Ti₃Al (No. 59) / PET-OMAD-S (machine-learned potential) (remark: without LO-TO splitting) / highest-frequency Γ mode without LO–TO splitting: 332 cm⁻¹
Fe3PbSi2 (P-6m2) / DFT-PBEsol / near-Fermi-level density of states (DOS, window half-width ≈ 0.2 eV): 0.776 states/eV per atom / electron spin polarization in an energy window around EF: -52.23 % / isotropic shear modulus μ (Hill approximation): 48.70 GPa / Young's modulus E in the Hill approximation: 132.1 GPa / C11: 261.3 GPa / C12: 143.9 GPa